According to mBEEF, Al4 Co4 Nb1 Ta1 Ti2 [Cm, monoclinic] (-3% equibiaxial strain in (001)) has a density of states within about 0.4 eV of the Fermi energy of 0.552 states/eV per atom.
At the SevenNet-l3i5 (machine-learned potential) level, HfZrSi2 [P4/mmm] (+3% uniaxial strain along [100], other dimensions held) (remark: without LO-TO splitting) shows a highest Γ-point phonon frequency of 372 cm-1.
According to HSE06 hybrid DFT, Sn4CGe3 [P3m1] (+5.4% shear strain between [0001] and [1-100]) has a density of states within about 0.2 eV of the Fermi energy of 0.100 states/eV per atom, a total energy per atom referenced to zero strain of 7.439 meV/atom and a τ<sub>shear</sub> of 1.740 GPa.
At the DFT (PBEsol) level, Co4 Pd1 Pt1 [Cm, monoclinic] shows a density of 12.28 g/cm^3, an average nearest-neighbour interatomic distance of 2.497 Å, a length of lattice vector a of 8.477 Å, a unit cell dimension b of 2.607 Å, a c of 7.213 Å and a conventional unit-cell parameter β of 114.3 °.
According to HSEsol, Pd1 Si1 Zr1 [P6<sub>3</sub>mc, hexagonal] has a density of states within about 0.2 eV of the Fermi energy of 0.199 states/eV per atom.
At the DFT-LDA level, Al2 O1 Sc6 [Fm-3m, cubic] shows a density of states within about 0.2 eV of the Fermi energy of 0.886 states/eV per atom.
According to PBE0, HfTi3O8 [Cm] (-2% biaxial strain in the (100) plane) has a calculated energy gap of 4.69 eV.
According to HSE06+D3(BJ), Mo1 Nb2 S8 Ta1 [Pmm2, orthorhombic] (at 0.5 GPa) has a calculated energy gap of 0.00 eV.
According to MACE-MPA-0 (machine-learned potential), Ag1 Mg1 Pd2 [P4/mmm, tetragonal] has a V/N of 16.3 Å³ per atom.
According to HSE06 hybrid DFT, Ba1 Ca1 Mo2 O8 [I-4, tetragonal] has a calculated energy gap of 5.13 eV.
According to DFT (PBEsol), Al2 Ta5 Ti1 [P-4m2, tetragonal] has a density of states within about 0.2 eV of the Fermi energy of 1.389 states/eV per atom.
According to r2SCAN meta-GGA, In3 Pb1 Ru2 [Pmma, orthorhombic] has a V/N of 21.7 Å³ per atom.
According to MACE-MPA-0 (machine-learned potential), Mg1 O16 P4 Sn2 Zn1 [C2/m, monoclinic] (+3% equibiaxial strain in (001)) has a total energy per atom referenced to zero strain of 15.44 meV/atom and an average in-plane stress (tensile positive) of 6.300 GPa.
According to DFT (PBEsol), CsAsH4 [C2] has a formation energy from the elements of 0.00 eV atom⁻¹.
At the r2SCAN+rVV10 level, Mo3 Nb4 Ru2 [P-3m1, trigonal] shows a density of states within about 0.2 eV of the Fermi energy of 0.584 states/eV per atom.
At the r2SCAN-L level, AuAg2Te2 [C2/m] shows a density of states within about 0.2 eV of the Fermi energy of 0.249 states/eV per atom.
At the SevenNet-l3i5 (machine-learned potential) level, F1 I1 Rb1 [I4/mmm, tetragonal] shows a formation energy from the elements of -1.89 eV atom⁻¹.
According to DSH, BeP2 [P21/c] (+0.5% biaxial strain in the (010) plane) has a calculated energy gap of 1.83 eV.
At the DFT-LDA level, Os1 Pd8 [I4/mmm, tetragonal] shows a density of states within about 0.2 eV of the Fermi energy of 1.684 states/eV per atom, a largest atomic spin magnetic moment of 0.000 μ_B and a spin polarisation near the Fermi level of 4.40 %.
According to r2SCAN meta-GGA, Cu2 Ge2 S1 Se3 [Cmmm, orthorhombic] has a length of lattice vector a of 7.542 Å, a unit cell dimension b of 10.33 Å, a c of 3.771 Å, a density of 6.119 g/cm^3 and an average nearest-neighbour interatomic distance of 2.567 Å.
At the PET-OMat-S (machine-learned potential) level, Cr2Se3 [P-31c] (+3% biaxial strain in the (0001) plane) shows a total energy per atom referenced to zero strain of 12.64 meV/atom and an average in-plane stress (tensile positive) of 3.124 GPa.
At the r2SCAN meta-GGA level, Al2 Ni1 Ru1 [P4/mmm, tetragonal] shows a lowest q = 0 optical phonon frequency ν<sub>opt</sub> (minus sign if imaginary) of 169.4 cm-1.
According to DFT (PBEsol), Al6 Co1 Rh5 [Cmmm, orthorhombic] has a density of states within about 0.4 eV of the Fermi energy of 0.350 states/eV per atom, a G<sub>H</sub> of 108.8 GPa, a Young's modulus E in the Hill approximation of 278.0 GPa, a polycrystalline Poisson's ratio ν (Hill average) of 0.278, a longitudinal sound velocity v<sub>l</sub> (polycrystalline) of 6.683 km s⁻¹ and a transverse acoustic velocity v<sub>T</sub> in polycrystalline form of 3.706 km s⁻¹.
At the PBE0 level, Cs2 F6 Rb1 Sb1 [Fm-3m, cubic] shows an absorption edge at α = 10 μm⁻¹ of 5.968 eV, a reflectance (589 nm) of 4.596 %, a 589 nm refractive index of 1.546, a k (589 nm) of 0.000, a 193 nm refractive index of 2.052 and a k (193 nm) of 0.602.